First-principles data

Crystal & Symmetry & System & Method & Result \\
\hline
Ge1 Pt1 Sc1 & Pnma & - & PBEsol, quasi-harmonic to first order & mean linear thermal expansion at 300 K by PBEsol 9.5 10⁻⁶/K; mean linear thermal expansion from 300 to 1000 K by PBEsol 9.9 10⁻⁶/K; mean Grüneisen parameter at 300 K by PBEsol 1.61 \\
Fe1 Mn3 Nb2 & Ama2 & - & r2SCAN & net magnetic moment 0.00 μB/atom \\
Ag2 Au1 Bi1 In5 & I4̄m2 & - & r2SCAN & bulk modulus 60 GPa \\
F6 Sb1 Se2 & P1̄ & - & r2SCAN+D4 & density 4.31 g/cm³; energy above competing phases 5 meV/atom \\
Ag1 Cs2 Sb1 & Cmcm & - & HSE06 & calculated band gap 1.74 eV \\
O20 Ra7 Sr3 & Pmmm & - & HSE06 & formation energy -1.79 eV/atom \\
Ge1 Mg2 Pd1 Pr1 & I4/mmm & - & r2SCAN & density 5.86 g/cm³; energy above competing phases 4 meV/atom; states at Fermi level 0.31 per eV per atom \\
Lu1 O4 Ta1 & P2₁/c & spin polarisation off & r2SCAN & formation energy -3.47 eV/atom \\
Cr3 Li3 Mn2 Se8 & P3̄m1 & - & r2SCAN+rVV10 & calculated least direct gap 0.86 eV \\
PdPtAg2Cd4 & P4mm & - & r2SCAN+rVV10 & volume 17.5 Å³/atom \\
Heusler Fe₂TiSn & - & - & r2SCAN & net magnetic moment 0.00 μB/atom \\
B1 Br3 Eu3 N2 & R3̄m & - & r2SCAN & density 5.05 g/cm³; energy above competing phases 58 meV/atom; cohesive energy 4.70 eV/atom; states at Fermi level 0.07 per eV per atom \\